Relaxed structures from a DFT study of RuCp2 adsorbed on bare TaC(100)

They can include metastable forms and reference structures, such as a clean host or a free molecule. Learned potentials proposed many of the starting structures, and made any amorphous part.

A slab (C62H10RuTa52), relaxed in r2SCAN+rVV10 with the first 52 atoms held:
125
Lattice="11.3545 0 0 0 11.3545 0 0 0 28" pbc="T T F"
C 0 0 5
Ta 2.184 0.437 5
C 4.367 0.873 5
Ta 6.551 1.31 5
C 8.734 1.747 5
Ta 10.918 2.184 5
C 1.747 2.62 5
Ta 3.93 3.057 5
C 6.114 3.494 5
Ta 8.298 3.93 5
C 10.481 4.367 5
Ta 1.31 4.804 5
C 3.494 5.241 5
Ta 5.677 5.677 5
C 7.861 6.114 5
Ta 10.044 6.551 5
C 0.873 6.987 5
Ta 3.057 7.424 5
C 5.241 7.861 5
Ta 7.424 8.298 5
C 9.608 8.734 5
Ta 0.437 9.171 5
C 2.62 9.608 5
Ta 4.804 10.044 5
C 6.987 10.481 5
Ta 9.171 10.918 5
Ta 0 0 7.227
C 2.184 0.437 7.227
Ta 4.367 0.873 7.227
C 6.551 1.31 7.227
Ta 8.734 1.747 7.227
C 10.918 2.184 7.227
Ta 1.747 2.62 7.227
C 3.93 3.057 7.227
Ta 6.114 3.494 7.227
C 8.298 3.93 7.227
Ta 10.481 4.367 7.227
C 1.31 4.804 7.227
Ta 3.494 5.241 7.227
C 5.677 5.677 7.227
Ta 7.861 6.114 7.227
C 10.044 6.551 7.227
Ta 0.873 6.987 7.227
C 3.057 7.424 7.227
Ta 5.241 7.861 7.227
C 7.424 8.298 7.227
Ta 9.608 8.734 7.227
C 0.437 9.171 7.227
Ta 2.62 9.608 7.227
C 4.804 10.044 7.227
Ta 6.987 10.481 7.227
C 9.171 10.918 7.227
Ta 2.186 0.426 9.398
Ta 6.55 1.311 9.392
Ta 10.917 2.184 9.388
Ta 3.931 3.054 9.387
Ta 8.296 3.93 9.389
Ta 1.31 4.806 9.385
Ta 5.677 5.676 9.389
Ta 10.042 6.551 9.388
Ta 3.055 7.436 9.398
Ta 7.422 8.296 9.389
Ta 0.448 9.174 9.398
Ta 4.794 10.043 9.392
Ta 9.173 10.917 9.385
C 0 0.001 9.476
C 4.368 0.874 9.47
C 8.734 1.746 9.476
C 1.748 2.619 9.476
C 6.113 3.494 9.477
C 10.481 4.368 9.476
C 3.493 5.242 9.477
C 7.86 6.114 9.477
C 0.872 6.988 9.477
C 5.24 7.859 9.471
C 9.609 8.735 9.478
C 2.621 9.608 9.464
C 6.987 10.48 9.473
Ta 11.352 0.003 11.538
Ta 4.37 0.873 11.536
Ta 8.732 1.747 11.539
Ta 1.746 2.621 11.537
Ta 6.113 3.494 11.54
Ta 10.48 4.366 11.538
Ta 3.492 5.24 11.539
Ta 7.861 6.114 11.539
Ta 0.87 6.985 11.539
Ta 5.242 7.861 11.536
Ta 9.607 8.735 11.541
Ta 6.987 10.48 11.535
Ta 2.626 9.61 11.558
C 2.182 0.441 11.704
C 6.55 1.308 11.724
C 10.917 2.184 11.72
C 3.929 3.057 11.721
C 8.297 3.931 11.72
C 1.309 4.804 11.72
C 5.676 5.676 11.722
C 10.043 6.551 11.719
C 3.057 7.42 11.706
C 7.423 8.299 11.724
C 0.434 9.171 11.724
C 4.808 10.045 11.672
C 9.171 10.919 11.717
H 1.825 9.57 14.329
C 2.882 9.731 14.505
H 3.042 0.612 14.607
H 3.697 7.646 14.641
C 3.869 8.709 14.714
C 3.522 11.004 14.693
C 5.113 9.35 14.999
C 4.899 10.764 14.987
H 5.651 0.166 15.156
H 6.054 8.853 15.18
Ru 3.658 9.868 16.543
H 1.065 9.385 17.798
C 2.097 9.593 18.038
H 2.158 0.476 18.104
H 2.999 7.55 18.195
C 3.121 8.62 18.246
C 2.676 10.889 18.198
C 4.336 9.315 18.533
C 4.061 10.717 18.503
H 4.774 0.153 18.682
H 5.293 8.861 18.739

A slab (C62H10RuTa52), relaxed in r2SCAN+rVV10 with the first 52 atoms held:
125
Lattice="11.3545 0 0 0 11.3545 0 0 0 28" pbc="T T F"
C 0 0 5
Ta 2.184 0.437 5
C 4.367 0.873 5
Ta 6.551 1.31 5
C 8.734 1.747 5
Ta 10.918 2.184 5
C 1.747 2.62 5
Ta 3.93 3.057 5
C 6.114 3.494 5
Ta 8.298 3.93 5
C 10.481 4.367 5
Ta 1.31 4.804 5
C 3.494 5.241 5
Ta 5.677 5.677 5
C 7.861 6.114 5
Ta 10.044 6.551 5
C 0.873 6.987 5
Ta 3.057 7.424 5
C 5.241 7.861 5
Ta 7.424 8.298 5
C 9.608 8.734 5
Ta 0.437 9.171 5
C 2.62 9.608 5
Ta 4.804 10.044 5
C 6.987 10.481 5
Ta 9.171 10.918 5
Ta 0 0 7.227
C 2.184 0.437 7.227
Ta 4.367 0.873 7.227
C 6.551 1.31 7.227
Ta 8.734 1.747 7.227
C 10.918 2.184 7.227
Ta 1.747 2.62 7.227
C 3.93 3.057 7.227
Ta 6.114 3.494 7.227
C 8.298 3.93 7.227
Ta 10.481 4.367 7.227
C 1.31 4.804 7.227
Ta 3.494 5.241 7.227
C 5.677 5.677 7.227
Ta 7.861 6.114 7.227
C 10.044 6.551 7.227
Ta 0.873 6.987 7.227
C 3.057 7.424 7.227
Ta 5.241 7.861 7.227
C 7.424 8.298 7.227
Ta 9.608 8.734 7.227
C 0.437 9.171 7.227
Ta 2.62 9.608 7.227
C 4.804 10.044 7.227
Ta 6.987 10.481 7.227
C 9.171 10.918 7.227
Ta 2.181 0.447 9.398
Ta 6.549 1.311 9.385
Ta 10.926 2.185 9.39
Ta 3.921 3.055 9.397
Ta 8.3 3.932 9.39
Ta 1.312 4.793 9.398
Ta 5.679 5.677 9.388
Ta 10.044 6.552 9.39
Ta 3.058 7.422 9.386
Ta 7.425 8.298 9.388
Ta 0.436 9.174 9.387
Ta 4.804 10.044 9.388
Ta 9.171 10.917 9.392
C -0.001 0 9.47
C 4.367 0.873 9.477
C 8.734 1.747 9.473
C 1.746 2.62 9.465
C 6.112 3.493 9.478
C 10.481 4.369 9.47
C 3.495 5.24 9.477
C 7.862 6.114 9.477
C 0.874 6.987 9.477
C 5.241 7.86 9.476
C 9.609 8.734 9.477
C 2.619 9.609 9.476
C 6.987 10.482 9.477
Ta 11.352 0.001 11.536
Ta 4.369 0.871 11.539
Ta 8.734 1.748 11.534
Ta 6.115 3.493 11.541
Ta 10.479 4.367 11.537
Ta 3.496 5.242 11.539
Ta 7.861 6.114 11.539
Ta 0.875 6.988 11.539
Ta 5.241 7.862 11.538
Ta 9.608 8.734 11.54
Ta 2.621 9.607 11.538
Ta 6.989 10.481 11.539
Ta 1.741 2.619 11.555
C 2.184 0.433 11.708
C 6.55 1.309 11.717
C 10.914 2.184 11.667
C 3.932 3.057 11.725
C 8.298 3.929 11.724
C 1.31 4.808 11.706
C 5.678 5.678 11.719
C 10.045 6.552 11.722
C 3.058 7.424 11.72
C 7.425 8.298 11.72
C 0.438 9.171 11.721
C 4.804 10.044 11.72
C 9.171 10.92 11.725
H 2.468 2.54 14.393
C 1.398 2.456 14.538
H 0.729 4.595 14.63
H 1.076 0.238 14.651
C 0.662 1.234 14.709
C 0.479 3.547 14.702
C 10.537 2.998 14.945
C 10.65 1.573 14.951
H 9.841 0.873 15.097
H 9.627 3.562 15.089
Ru 0.536 2.394 16.546
H 3.117 2.522 17.908
C 2.057 2.479 18.104
H 1.657 0.279 18.222
C 1.182 3.599 18.241
H 1.466 4.638 18.171
C 1.283 1.29 18.269
C 11.283 1.675 18.507
C 11.221 3.103 18.49
H 10.335 3.7 18.64
H 10.453 1.006 18.673

A slab (C62H10RuTa52), relaxed in r2SCAN+rVV10 with the first 52 atoms held:
125
Lattice="11.3545 0 0 0 11.3545 0 0 0 28" pbc="T T F"
C 0 0 5
Ta 2.184 0.437 5
C 4.367 0.873 5
Ta 6.551 1.31 5
C 8.734 1.747 5
Ta 10.918 2.184 5
C 1.747 2.62 5
Ta 3.93 3.057 5
C 6.114 3.494 5
Ta 8.298 3.93 5
C 10.481 4.367 5
Ta 1.31 4.804 5
C 3.494 5.241 5
Ta 5.677 5.677 5
C 7.861 6.114 5
Ta 10.044 6.551 5
C 0.873 6.987 5
Ta 3.057 7.424 5
C 5.241 7.861 5
Ta 7.424 8.298 5
C 9.608 8.734 5
Ta 0.437 9.171 5
C 2.62 9.608 5
Ta 4.804 10.044 5
C 6.987 10.481 5
Ta 9.171 10.918 5
Ta 0 0 7.227
C 2.184 0.437 7.227
Ta 4.367 0.873 7.227
C 6.551 1.31 7.227
Ta 8.734 1.747 7.227
C 10.918 2.184 7.227
Ta 1.747 2.62 7.227
C 3.93 3.057 7.227
Ta 6.114 3.494 7.227
C 8.298 3.93 7.227
Ta 10.481 4.367 7.227
C 1.31 4.804 7.227
Ta 3.494 5.241 7.227
C 5.677 5.677 7.227
Ta 7.861 6.114 7.227
C 10.044 6.551 7.227
Ta 0.873 6.987 7.227
C 3.057 7.424 7.227
Ta 5.241 7.861 7.227
C 7.424 8.298 7.227
Ta 9.608 8.734 7.227
C 0.437 9.171 7.227
Ta 2.62 9.608 7.227
C 4.804 10.044 7.227
Ta 6.987 10.481 7.227
C 9.171 10.918 7.227
Ta 2.186 0.436 9.388
Ta 6.551 1.311 9.39
Ta 10.918 2.182 9.385
Ta 3.932 3.057 9.388
Ta 8.297 3.932 9.386
Ta 1.311 4.803 9.388
Ta 5.677 5.676 9.392
Ta 10.042 6.561 9.399
Ta 3.055 7.425 9.385
Ta 7.433 8.3 9.391
Ta 0.426 9.169 9.398
Ta 4.807 10.046 9.39
Ta 9.173 10.907 9.398
C 0.002 0 9.476
C 4.368 0.874 9.477
C 8.735 1.746 9.477
C 1.747 2.62 9.476
C 6.115 3.493 9.477
C 10.48 4.368 9.476
C 3.494 5.242 9.477
C 7.86 6.114 9.471
C 0.873 6.987 9.477
C 5.241 7.861 9.473
C 9.607 8.734 9.464
C 2.619 9.607 9.478
C 6.987 10.483 9.47
Ta 0.003 0.002 11.538
Ta 4.367 0.874 11.54
Ta 8.736 1.747 11.539
Ta 1.748 2.622 11.538
Ta 6.115 3.493 11.54
Ta 10.481 4.366 11.538
Ta 3.495 5.241 11.539
Ta 7.858 6.114 11.537
Ta 0.875 6.985 11.54
Ta 5.24 7.861 11.535
Ta 2.621 9.607 11.541
Ta 6.986 10.481 11.536
Ta 9.602 8.734 11.556
C 2.185 0.437 11.719
C 6.552 1.311 11.722
C 10.919 2.183 11.719
C 3.931 3.057 11.72
C 8.299 3.931 11.721
C 1.31 4.803 11.721
C 5.677 5.679 11.723
C 10.045 6.547 11.705
C 3.056 7.423 11.717
C 7.42 8.296 11.669
C 0.439 9.172 11.725
C 4.805 10.043 11.725
C 9.171 10.922 11.707
H 10.249 9.156 14.356
C 9.241 8.793 14.52
H 9.516 6.569 14.633
H 8.034 10.681 14.627
C 8.858 7.421 14.709
C 8.068 9.604 14.698
C 7.454 7.389 14.972
C 6.969 8.734 14.969
H 6.861 6.502 15.138
H 5.945 9.039 15.128
Ru 8.465 8.52 16.543
H 10.95 9.336 17.843
C 9.945 9.014 18.065
H 8.805 10.939 18.148
H 10.145 6.786 18.191
C 9.518 7.663 18.247
C 8.808 9.863 18.224
C 8.115 7.677 18.517
C 7.676 9.037 18.503
H 7.496 6.813 18.703
H 6.668 9.379 18.677

A slab (C62H10RuTa52), relaxed in r2SCAN+rVV10 with the first 52 atoms held:
125
Lattice="11.3545 0 0 0 11.3545 0 0 0 28" pbc="T T F"
C 0 0 5
Ta 2.184 0.437 5
C 4.367 0.873 5
Ta 6.551 1.31 5
C 8.734 1.747 5
Ta 10.918 2.184 5
C 1.747 2.62 5
Ta 3.93 3.057 5
C 6.114 3.494 5
Ta 8.298 3.93 5
C 10.481 4.367 5
Ta 1.31 4.804 5
C 3.494 5.241 5
Ta 5.677 5.677 5
C 7.861 6.114 5
Ta 10.044 6.551 5
C 0.873 6.987 5
Ta 3.057 7.424 5
C 5.241 7.861 5
Ta 7.424 8.298 5
C 9.608 8.734 5
Ta 0.437 9.171 5
C 2.62 9.608 5
Ta 4.804 10.044 5
C 6.987 10.481 5
Ta 9.171 10.918 5
Ta 0 0 7.227
C 2.184 0.437 7.227
Ta 4.367 0.873 7.227
C 6.551 1.31 7.227
Ta 8.734 1.747 7.227
C 10.918 2.184 7.227
Ta 1.747 2.62 7.227
C 3.93 3.057 7.227
Ta 6.114 3.494 7.227
C 8.298 3.93 7.227
Ta 10.481 4.367 7.227
C 1.31 4.804 7.227
Ta 3.494 5.241 7.227
C 5.677 5.677 7.227
Ta 7.861 6.114 7.227
C 10.044 6.551 7.227
Ta 0.873 6.987 7.227
C 3.057 7.424 7.227
Ta 5.241 7.861 7.227
C 7.424 8.298 7.227
Ta 9.608 8.734 7.227
C 0.437 9.171 7.227
Ta 2.62 9.608 7.227
C 4.804 10.044 7.227
Ta 6.987 10.481 7.227
C 9.171 10.918 7.227
Ta 2.183 0.436 9.387
Ta 6.55 1.314 9.394
Ta 10.915 2.184 9.387
Ta 3.934 3.063 9.396
Ta 8.291 3.929 9.395
Ta 1.315 4.806 9.392
Ta 5.675 5.673 9.388
Ta 10.047 6.55 9.388
Ta 3.057 7.419 9.395
Ta 7.425 8.298 9.391
Ta 0.437 9.17 9.388
Ta 4.804 10.044 9.385
Ta 9.17 10.917 9.388
C -0.001 0 9.476
C 4.366 0.874 9.477
C 8.733 1.746 9.477
C 1.746 2.62 9.476
C 6.113 3.493 9.467
C 10.481 4.367 9.478
C 3.494 5.241 9.466
C 7.862 6.114 9.471
C 0.874 6.987 9.478
C 5.241 7.861 9.471
C 9.608 8.733 9.477
C 2.621 9.607 9.477
C 6.986 10.482 9.477
Ta 4.364 0.872 11.539
Ta 8.734 1.746 11.541
Ta 1.744 2.619 11.537
Ta 6.112 3.497 11.544
Ta 10.481 4.367 11.541
Ta 3.498 5.242 11.543
Ta 7.861 6.115 11.534
Ta 0.873 6.987 11.541
Ta 5.243 7.86 11.534
Ta 9.607 8.734 11.539
Ta 2.621 9.607 11.54
Ta 6.986 10.481 11.541
Ta 0 11.353 11.538
C 2.183 0.437 11.72
C 6.549 1.309 11.725
C 10.916 2.183 11.719
C 3.928 3.054 11.702
C 8.297 3.932 11.721
C 1.31 4.802 11.725
C 5.679 5.68 11.66
C 10.045 6.551 11.719
C 3.059 7.425 11.721
C 7.423 8.296 11.725
C 0.437 9.17 11.721
C 4.803 10.044 11.718
C 9.171 10.917 11.72
H 5.665 3.003 14.528
H 3.309 4.324 14.528
C 5.539 4.074 14.625
C 4.287 4.775 14.628
C 6.582 5.035 14.821
C 4.562 6.167 14.822
H 7.64 4.819 14.855
C 5.979 6.325 14.939
H 3.828 6.958 14.858
H 6.504 7.259 15.076
Ru 5.263 5.048 16.557
H 5.496 2.572 18.091
H 3.097 3.802 18.069
C 5.325 3.631 18.211
C 4.055 4.282 18.199
C 6.331 4.626 18.407
C 4.274 5.682 18.389
H 3.512 6.444 18.429
H 7.394 4.451 18.465
C 5.681 5.894 18.518
H 6.168 6.844 18.673

A slab (C62H10RuTa52), relaxed in r2SCAN+rVV10 with the first 52 atoms held:
125
Lattice="11.3545 0 0 0 11.3545 0 0 0 28" pbc="T T F"
C 0 0 5
Ta 2.184 0.437 5
C 4.367 0.873 5
Ta 6.551 1.31 5
C 8.734 1.747 5
Ta 10.918 2.184 5
C 1.747 2.62 5
Ta 3.93 3.057 5
C 6.114 3.494 5
Ta 8.298 3.93 5
C 10.481 4.367 5
Ta 1.31 4.804 5
C 3.494 5.241 5
Ta 5.677 5.677 5
C 7.861 6.114 5
Ta 10.044 6.551 5
C 0.873 6.987 5
Ta 3.057 7.424 5
C 5.241 7.861 5
Ta 7.424 8.298 5
C 9.608 8.734 5
Ta 0.437 9.171 5
C 2.62 9.608 5
Ta 4.804 10.044 5
C 6.987 10.481 5
Ta 9.171 10.918 5
Ta 0 0 7.227
C 2.184 0.437 7.227
Ta 4.367 0.873 7.227
C 6.551 1.31 7.227
Ta 8.734 1.747 7.227
C 10.918 2.184 7.227
Ta 1.747 2.62 7.227
C 3.93 3.057 7.227
Ta 6.114 3.494 7.227
C 8.298 3.93 7.227
Ta 10.481 4.367 7.227
C 1.31 4.804 7.227
Ta 3.494 5.241 7.227
C 5.677 5.677 7.227
Ta 7.861 6.114 7.227
C 10.044 6.551 7.227
Ta 0.873 6.987 7.227
C 3.057 7.424 7.227
Ta 5.241 7.861 7.227
C 7.424 8.298 7.227
Ta 9.608 8.734 7.227
C 0.437 9.171 7.227
Ta 2.62 9.608 7.227
C 4.804 10.044 7.227
Ta 6.987 10.481 7.227
C 9.171 10.918 7.227
Ta 2.197 0.466 9.409
Ta 6.528 1.321 9.416
Ta 10.914 2.184 9.378
Ta 8.294 3.93 9.378
Ta 1.356 4.792 9.422
Ta 5.642 5.644 9.416
Ta 10.051 6.559 9.38
Ta 3.063 7.395 9.386
Ta 7.431 8.297 9.38
Ta 0.428 9.18 9.382
Ta 4.801 10.055 9.389
Ta 9.17 10.915 9.382
C 0.004 0.005 9.479
C 4.365 0.877 9.457
C 8.727 1.748 9.476
C 1.742 2.621 9.496
Ta 3.928 3.073 9.479
C 6.119 3.491 9.498
C 10.489 4.372 9.472
C 3.495 5.234 9.481
C 7.856 6.112 9.476
C 0.876 6.983 9.47
C 5.244 7.854 9.468
C 9.607 8.735 9.472
C 2.618 9.607 9.473
C 6.987 10.484 9.473
Ta 8.74 1.746 11.537
Ta 10.47 4.38 11.531
Ta 7.868 6.129 11.534
Ta 0.862 6.99 11.53
Ta 5.25 7.868 11.525
Ta 9.61 8.735 11.535
Ta 2.602 9.599 11.528
Ta 7.011 10.476 11.531
Ta 11.347 11.348 11.54
Ta 4.381 0.804 11.566
Ta 1.696 2.614 11.609
C 3.933 3.042 11.592
Ta 6.162 3.502 11.61
C 2.18 0.426 11.712
C 6.555 1.298 11.716
C 10.918 2.187 11.733
C 8.294 3.929 11.732
C 1.288 4.822 11.69
Ta 3.5 5.21 11.721
C 5.694 5.697 11.685
C 10.047 6.551 11.715
C 3.054 7.438 11.659
C 7.429 8.294 11.714
C 0.439 9.175 11.718
C 4.804 10.034 11.714
C 9.17 10.917 11.723
H 3.325 6.171 13.434
Ru 3.892 3.213 13.606
H 4.51 0.115 13.831
C 3.511 5.307 14.164
C 4.309 1.083 14.291
H 2.094 1.002 14.611
H 5.627 5.971 14.641
H 6.374 1.867 14.672
H 1.319 5.151 14.724
C 3.035 1.488 14.817
C 5.313 1.946 14.85
C 2.312 5.447 15.037
C 4.607 5.885 14.992
C 3.253 2.586 15.676
C 4.663 2.869 15.696
H 2.5 3.124 16.226
C 2.68 5.999 16.219
C 4.105 6.272 16.191
H 5.133 3.658 16.258
H 4.667 6.713 17.004
H 2.026 6.21 17.055

A slab (C62H10RuTa52), relaxed in rev-vdW-DF2 with the first 52 atoms held:
125
Lattice="11.3795 0 0 0 11.3795 0 0 0 28.0616" pbc="T T F"
C 0 0 5.011
Ta 2.189 0.438 5.011
C 4.377 0.875 5.011
Ta 6.565 1.313 5.011
C 8.753 1.751 5.011
Ta 10.942 2.189 5.011
C 1.751 2.626 5.011
Ta 3.939 3.064 5.011
C 6.128 3.502 5.011
Ta 8.316 3.939 5.011
C 10.504 4.377 5.011
Ta 1.313 4.815 5.011
C 3.502 5.253 5.011
Ta 5.69 5.69 5.011
C 7.878 6.128 5.011
Ta 10.066 6.565 5.011
C 0.875 7.002 5.011
Ta 3.064 7.44 5.011
C 5.253 7.878 5.011
Ta 7.44 8.316 5.011
C 9.629 8.753 5.011
Ta 0.438 9.191 5.011
C 2.626 9.629 5.011
Ta 4.815 10.066 5.011
C 7.002 10.504 5.011
Ta 9.191 10.942 5.011
Ta 0 0 7.243
C 2.189 0.438 7.243
Ta 4.377 0.875 7.243
C 6.565 1.313 7.243
Ta 8.753 1.751 7.243
C 10.942 2.189 7.243
Ta 1.751 2.626 7.243
C 3.939 3.064 7.243
Ta 6.128 3.502 7.243
C 8.316 3.939 7.243
Ta 10.504 4.377 7.243
C 1.313 4.815 7.243
Ta 3.502 5.253 7.243
C 5.69 5.69 7.243
Ta 7.878 6.128 7.243
C 10.066 6.565 7.243
Ta 0.875 7.002 7.243
C 3.064 7.44 7.243
Ta 5.253 7.878 7.243
C 7.44 8.316 7.243
Ta 9.629 8.753 7.243
C 0.438 9.191 7.243
Ta 2.626 9.629 7.243
C 4.815 10.066 7.243
Ta 7.002 10.504 7.243
C 9.191 10.942 7.243
Ta 2.2 0.462 9.43
Ta 6.545 1.323 9.437
Ta 10.939 2.189 9.404
Ta 8.313 3.939 9.404
Ta 1.355 4.804 9.444
Ta 5.658 5.66 9.439
Ta 10.071 6.571 9.405
Ta 3.07 7.414 9.41
Ta 7.446 8.314 9.405
Ta 0.431 9.198 9.406
Ta 4.812 10.076 9.412
Ta 9.19 10.94 9.406
C 0.003 0.004 9.499
C 4.375 0.878 9.477
C 8.747 1.751 9.496
C 1.746 2.627 9.514
Ta 3.937 3.077 9.494
C 6.131 3.499 9.515
C 10.512 4.38 9.493
C 3.503 5.245 9.497
C 7.873 6.125 9.496
C 0.877 6.999 9.49
C 5.255 7.872 9.489
C 9.628 8.754 9.493
C 2.624 9.628 9.494
C 7.002 10.506 9.494
Ta 4.389 0.813 11.593
Ta 8.759 1.749 11.566
Ta 1.701 2.616 11.632
C 3.941 3.05 11.622
Ta 6.174 3.509 11.634
Ta 10.495 4.388 11.561
Ta 7.884 6.14 11.565
Ta 0.863 7.005 11.559
Ta 5.261 7.883 11.555
Ta 9.63 8.754 11.564
Ta 2.61 9.62 11.558
Ta 7.024 10.499 11.561
Ta 11.372 11.373 11.57
C 2.185 0.428 11.738
C 6.569 1.302 11.739
C 1.292 4.83 11.72
Ta 3.506 5.226 11.731
C 5.705 5.707 11.718
C 10.068 6.565 11.739
C 3.061 7.453 11.687
C 7.444 8.312 11.738
C 0.439 9.194 11.741
C 4.815 10.056 11.737
C 9.19 10.941 11.745
C 10.942 2.19 11.756
C 8.313 3.937 11.755
H 3.304 6.171 13.46
Ru 3.902 3.201 13.641
H 4.552 0.098 13.869
C 3.496 5.305 14.197
C 4.339 1.071 14.33
H 2.112 0.969 14.645
H 6.406 1.878 14.714
H 1.29 5.13 14.742
H 5.613 5.993 14.687
C 3.055 1.467 14.853
C 5.336 1.949 14.889
C 4.586 5.89 15.035
C 2.286 5.428 15.067
C 3.261 2.574 15.714
C 4.673 2.872 15.737
C 4.071 6.27 16.238
H 2.496 3.107 16.268
H 5.138 3.669 16.307
C 2.645 5.983 16.258
H 1.98 6.191 17.096
H 4.627 6.721 17.061

A slab (C62H10RuTa52), relaxed in vdW-DF2 with the first 52 atoms held:
125
Lattice="11.6168 0 0 0 11.6168 0 0 0 28.6468" pbc="T T F"
C 0 0 5.116
Ta 2.235 0.447 5.116
C 4.468 0.893 5.116
Ta 6.702 1.34 5.116
C 8.936 1.787 5.116
Ta 11.17 2.235 5.116
C 1.787 2.68 5.116
Ta 4.021 3.128 5.116
C 6.255 3.575 5.116
Ta 8.49 4.021 5.116
C 10.723 4.468 5.116
Ta 1.34 4.915 5.116
C 3.575 5.362 5.116
Ta 5.808 5.808 5.116
C 8.043 6.255 5.116
Ta 10.276 6.702 5.116
C 0.893 7.148 5.116
Ta 3.128 7.596 5.116
C 5.362 8.043 5.116
Ta 7.596 8.49 5.116
C 9.83 8.936 5.116
Ta 0.447 9.383 5.116
C 2.68 9.83 5.116
Ta 4.915 10.276 5.116
C 7.148 10.723 5.116
Ta 9.383 11.17 5.116
Ta 0 0 7.394
C 2.235 0.447 7.394
Ta 4.468 0.893 7.394
C 6.702 1.34 7.394
Ta 8.936 1.787 7.394
C 11.17 2.235 7.394
Ta 1.787 2.68 7.394
C 4.021 3.128 7.394
Ta 6.255 3.575 7.394
C 8.49 4.021 7.394
Ta 10.723 4.468 7.394
C 1.34 4.915 7.394
Ta 3.575 5.362 7.394
C 5.808 5.808 7.394
Ta 8.043 6.255 7.394
C 10.276 6.702 7.394
Ta 0.893 7.148 7.394
C 3.128 7.596 7.394
Ta 5.362 8.043 7.394
C 7.596 8.49 7.394
Ta 9.83 8.936 7.394
C 0.447 9.383 7.394
Ta 2.68 9.83 7.394
C 4.915 10.276 7.394
Ta 7.148 10.723 7.394
C 9.383 11.17 7.394
Ta 2.244 0.484 9.619
Ta 6.679 1.359 9.626
Ta 11.167 2.235 9.587
Ta 8.481 4.021 9.585
Ta 1.4 4.898 9.639
Ta 5.763 5.767 9.634
Ta 10.281 6.712 9.586
Ta 3.136 7.562 9.596
Ta 7.604 8.489 9.585
Ta 0.436 9.394 9.588
Ta 4.911 10.29 9.599
Ta 9.385 11.166 9.588
C 0.003 0.005 9.719
C 4.466 0.898 9.684
C 8.932 1.789 9.716
C 1.78 2.682 9.732
Ta 4.018 3.15 9.734
C 6.261 3.571 9.733
C 10.729 4.474 9.71
C 3.577 5.355 9.716
C 8.036 6.255 9.713
C 0.895 7.144 9.705
C 5.366 8.038 9.703
C 9.829 8.937 9.712
C 2.677 9.828 9.707
C 7.15 10.726 9.71
Ta 4.485 0.797 11.82
Ta 8.948 1.784 11.815
Ta 10.705 4.49 11.806
Ta 8.046 6.28 11.81
Ta 0.88 7.15 11.8
Ta 5.37 8.059 11.797
Ta 9.834 8.935 11.812
Ta 2.654 9.813 11.8
Ta 7.183 10.719 11.805
Ta 11.608 11.604 11.819
Ta 1.715 2.671 11.889
C 4.025 3.108 11.888
Ta 6.324 3.586 11.89
C 3.123 7.613 11.922
C 2.23 0.436 11.977
C 6.706 1.327 11.977
C 11.171 2.238 12.005
C 8.485 4.02 12.004
C 1.315 4.935 11.954
Ta 3.583 5.338 12.006
C 5.827 5.832 11.954
C 10.278 6.703 11.981
C 7.601 8.487 11.98
C 0.448 9.387 11.984
C 4.915 10.265 11.985
C 9.382 11.17 11.991
H 3.402 6.28 13.813
Ru 3.981 3.327 13.934
H 4.593 0.109 14.274
C 3.564 5.466 14.576
C 4.415 1.065 14.749
H 2.2 1.018 15.114
H 6.497 1.832 15.09
H 1.355 5.286 15.128
H 5.684 6.129 15.112
C 3.151 1.492 15.293
C 5.441 1.924 15.282
C 4.662 6.015 15.444
C 2.347 5.565 15.453
C 3.394 2.611 16.124
C 4.815 2.88 16.116
H 2.656 3.158 16.685
H 5.307 3.661 16.67
C 2.71 6.065 16.668
C 4.147 6.344 16.663
H 2.053 6.234 17.51
H 4.698 6.748 17.5
